DFT results

the reaction Co(CH2CHCH2)(CO)* → Co(CO)* + CH2CHCH2* on Co/Si-terminated CoSi(100) by rev-vdW-DF2 (remark: the saddle has no imaginary mode on a rigid slab) -> stretched Co-C bond length in the TS geometry (bond breaking) 3.09 angstrom, q_Bader(ads) at the TS -0.77 e, ΔZPE‡ (forward) 0.01 eV